First-principles data

gaseous SeCl(NiPr2) (name: chloro(diisopropylamido)selenium) was studied in ωB97M-V without VV10//ωB97X-D3(BJ) (remark: not checked against measurements), where its mean electronic polarisability at zero frequency equals 18.8 Å³.
Within ωB97M-V without VV10//ωB97X-D3(BJ), gaseous La(NH2)(NEtMe)2 (name: amidobis(ethylmethylamido)lanthanum) (remark: not checked against measurements) is found to have a mean electronic polarisability at zero frequency of 23.3 Å³.
Within ωB97M-V without VV10//ωB97X-D3(BJ), gaseous TeH(NiPr2) (name: (diisopropylamido)hydridotellurium) (remark: not checked against measurements) is found to have a mean electronic polarisability at zero frequency of 18.2 Å³.
Within ωB97M-V without VV10//ωB97X-D3(BJ), gaseous VO(OEt)3 (name: triethoxooxovanadium) (remark: not checked against measurements) is found to have a mean electronic polarisability at zero frequency of 19.3 Å³.
gaseous BMe2(CH2Ph) (name: (benzyl)dimethylborane) was studied in ωB97M-V without VV10//ωB97X-D3(BJ) (remark: not checked against measurements), where its mean electronic polarisability at zero frequency equals 18.0 Å³.
Within ωB97M-V without VV10//ωB97X-D3(BJ), gaseous PMe2(OiPr) (name: isopropoxydimethylphosphine) (remark: not checked against measurements) is found to have a mean electronic polarisability at zero frequency of 14.4 Å³.